First-principles data

| compound | theory | remark | Si-C distance in the transition state (breaking bond) [Å] | magnitude of the transition state's imaginary frequency (rigid slab) [cm-1] | net Bader charge on the adsorbate in the transition state [e] | zero-point correction to the forward barrier [eV] |
|---|---|---|---|---|---|---|
| Cp–SiI3 bond breaking, cyclo[CH(SiI3)CHCHCHCH]* → (Cp)* + SiI3*, on Si/Ti-terminated C54 TiSi2 (131) (lattice parameters a < b < c) | rev-vdW-DF2 | it probably has a faster way to split | 2.29 | 70 | -0.89 | 0.00 |
| the reaction [CH3][N]1[SiH2]2[N]([CH3])[C]12[CH3]* → cyclo[C(CH3)N(CH3)SiH2N(CH3)]* on Ni/Si-terminated NiSi(010) (axes b < a < c) | rev-vdW-DF2 | further bonds break past the saddle | 2.51 | 322 | -0.87 | 0.00 |